First-principles data

| crystal | case | method | remark | lower limit of log10 of the uptake rate on H-terminated Si over that on SiO2 (400 °C) | lower limit of log10 of the uptake rate on H-terminated Si over that on SiO2 (500 °C) | lower limit of log10 of the uptake rate on H-terminated Si over that on SiO2 (600 °C) | upper limit of log10 of the uptake rate on H-terminated Si over that on SiO2 (400 °C) | upper limit of log10 of the uptake rate on H-terminated Si over that on SiO2 (500 °C) | upper limit of log10 of the uptake rate on H-terminated Si over that on SiO2 (600 °C) |
|---|---|---|---|---|---|---|---|---|---|
| (100)-oriented Si substrate (2×1, every dimer atom bonded to one H) relative to an amorphous SiO$_{2}$ substrate (4.1 OH/nm²) | initial uptake of BCl3 with no inhibitor, precursor supplied at 10 Pa | transition-state theory on optB88-vdW//r2SCAN+rVV10 (no better than guessing on published processes) | r2SCAN+rVV10 missed its lab check on sticking probabilities; first steps on ideal surfaces, not a film's selectivity; one patch of a glass that a learned potential made; the limits are for a further step that takes 1 s or no time; the slab has a lower form; this approach missed its lab check on selectivity | -14.5 | -13.9 | -13.8 | -5.4 | -4.7 | -4.1 |